Simulation summary

In the lab, LaNi4Al (P6/mmm) shows a formation enthalpy of -58.6 kcal/mol (aluminum solution calorimetry). LaNi4Al (Cmmm) was studied in BLYP (remark: doubtful: it includes the strain energy of another functional's geometry), where its formation energy equals -0.5 eV per atom.
SrRuS3 (Pnma) was studied in r2SCAN (remark: doubtful), where its shear modulus (Hill average) equals 34.51 GPa, its Young's modulus (Hill average) equals 91.04 GPa, its Poisson's ratio (Hill average) equals 0.319, its longitudinal speed of sound in a polycrystal equals 5.274 km/s, its transverse speed of sound in a polycrystal equals 2.719 km/s and its elastic Debye temperature equals 332.5 K.